Computed values

Q: What does B3LYP-D3(BJ) energies with OrbMol vibrations in transition-state theory and a hole-coating simulation give for SiMe3(NCC(F)(F)F), 100 °C?
A: The log₁₀ of the slower surface's fractional coverage θ_slow is -10.7.

Task: estimate the B3LYP-D3(BJ) energies with OrbMol vibrations in transition-state theory and a hole-coating simulation result for methoxytrimethylsilane at 350 °C.
Answer: log₁₀ of the slower surface's fractional coverage θ_slow -1.91

Task: estimate the B3LYP-D3(BJ) energies with OrbMol vibrations in transition-state theory and a hole-coating simulation result for (CH3)3GeN(CH3)2 (T = 320 °C).
Answer: log₁₀ of the slower surface's fractional coverage θ_slow -7.12

Task: estimate the B3LYP-D3(BJ) energies with OrbMol vibrations in transition-state theory and a hole-coating simulation result for GeMe3(OMe), 200 °C.
Answer: log₁₀ of the slower surface's fractional coverage θ_slow -6.39

Task: estimate the B3LYP-D3(BJ) energies with OrbMol vibrations in transition-state theory and a hole-coating simulation result for GeH2(NMe2)2, 120 °C.
Answer: log₁₀ of the slower surface's fractional coverage θ_slow -7.70